DFT results

Formula & System & Method & Remark & Core-level Hf 4f7/2 binding energy (from the vacuum level of the adsorbate-free surface, calibrated to one measured line) [eV] \\
\hline
OH-terminated m-HfO$_2$(-111) (terminal OH: 2.3 nm⁻², bridging OH: 2.3 nm⁻²) & Hf atom (in HfI3; bonded to 3 I, and to 3 O of the surface) of the adsorbed product of the step O-H* + HfI4 → O-HfI3* + HI, surface coverage 0.76 nm⁻² & PBEsol ΔSCF on r²SCAN+rVV10 geometries & its lab check passed, but had no case like this; its calibration, in a metal, may not carry over; the product may have lower forms; less sure for a transition metal in a compound & 21.28 \\